With r2SCAN+rVV10, we obtain for C₁₃H₁₂AgN₃S₂ (space group P-1) a nearest neighbours (C–H) of 1.08 Å, a nearest neighbours (C–N) of 1.17 Å, a nearest neighbours (C–C) of 1.38 Å, a nearest neighbours (C–S) of 1.65 Å and a nearest neighbours (Ag–N) of 2.35 Å.
With r2SCAN+U, we obtain for CsTlNpBr6 (space group P-31c) a nearest neighbours (Np–Br) of 2.78 Å, a nearest neighbours (Tl–Br) of 3.38 Å and a nearest neighbours (Cs–Br) of 3.65 Å.